Computed values

| Formula | Space group | Case | Method | Remark | Result | lab value |
|---|---|---|---|---|---|---|
| cesium indium chloride Cs2InCl5 | P4/mmm, No. 123 | ε_[100] = +0.5%, uniaxial | DFT-r2SCAN | - | calculated minimum direct energy gap 3.524 eV | - |
| lanthanum copper antimonide La3Cu3Sb4 | I-43d, No. 220 | pressurized to 6 GPa | DFT-HSE06 | - | calculated minimum direct energy gap 0.655 eV; median ħω of optical transitions 2.569 eV | - |
| lithium silver yttrium selenide Li3AgY4Se8 | P-3m1, No. 164 | - | HSE12s | - | calculated minimum direct energy gap 1.992 eV | - |
| sodium copper nitride Na5CuN2 | I4/mmm, No. 139 | pressurized to 2 GPa | DFT-HSE06 | doubtful | calculated minimum direct energy gap 0.769 eV | - |
| Ba6 P5 Sb1 | P31m, No. 157 | - | BLYP | - | calculated minimum direct energy gap 0.611 eV | - |
| Sn2S3Se | C2/m | -1% biaxial strain in the (001) plane | vdW-DF-C09 | - | calculated minimum direct energy gap 0.761 eV | - |
| lithium tantalum bismuth oxide Li6TaBiO8 | Fmm2, No. 42 | ε_[010] = -1%, uniaxial | GW (G₀W₀@PBEsol) | - | calculated minimum direct energy gap 4.307 eV | - |
| Al5 As4 In2 P3 | R3m, No. 160 | - | DFT-HSE06 | - | calculated minimum direct energy gap 1.872 eV | - |
| rutile SnO2 | P42/mnm, No. 136 | - | WC | - | calculated minimum direct energy gap 0.997 eV | band gap 3.6 eV (bulk) |
| Cu2B2S3Se | Pc | - | HLE16 | - | calculated minimum direct energy gap 2.832 eV | - |
| indium gallium phosphide In4GaP5 | I-4, No. 82 | - | DFT-HSE06 | - | calculated minimum direct energy gap 1.609 eV | Ga0.2In0.8P (alloy, F-43m): band gap 1.54 eV (single crystal, 300 K, direct, absorption) |
| CsAlS2 | C2/c | -2.25% uniaxial strain along [010], other dimensions held | evGW0@r2SCAN | - | calculated minimum direct energy gap 5.707 eV | - |
| Br2 P1 Sb1 Sr4 | P21/m, No. 11 | - | HSEsol | - | calculated minimum direct energy gap 1.466 eV | - |
| cadmium beryllium sulfide CdBe2S3 | Cc, No. 9 | - | DFT-HSE06 | - | calculated minimum direct energy gap 4.189 eV; median ħω of optical transitions 8.017 eV | - |
| H12 N3 O1 P1 Si6 | R3m, No. 160 | - | HISS+SOC | - | calculated minimum direct energy gap 4.432 eV | - |
| AlSiSb | P3m1 | +3% biaxial strain in the (11-20) plane | DFT-HSE06 | - | calculated minimum direct energy gap 0.312 eV | - |
| silver copper aluminum telluride Ag3CuAl4Te8 | P-4, No. 81 | - | DFT-HSE06 | - | calculated minimum direct energy gap 2.077 eV | - |
| Sn2H7N3O2 | P-1 | - | DFT (LDA) | - | calculated minimum direct energy gap 2.684 eV | - |
| silver copper chloride Ag4CuCl5 | R3m, No. 160 | - | TPSS | - | calculated minimum direct energy gap 0.480 eV | - |
| potassium sodium chloride KNa2Cl3 | P-3m1, No. 164 | - | DFT-HSE06 | - | calculated minimum direct energy gap 6.366 eV | - |
| MgSe2 | Pnnm | - | SCAN+rVV10 | - | calculated minimum direct energy gap 1.602 eV | - |
| C12H12Cl4N2Ni | P-1, No. 2 | - | HSE06+D3(BJ) | - | calculated minimum direct energy gap 2.336 eV | - |
| gallium aluminum arsenide GaAlAs2 | P3m1, No. 156 | lattice parameters set to GaAlP2 values | evGW0@r2SCAN | - | calculated minimum direct energy gap 2.245 eV | - |
| C14H12F12I2N2 | P-1, No. 2 | pressurized to 2 GPa | rVV10 | - | calculated minimum direct energy gap 3.573 eV | - |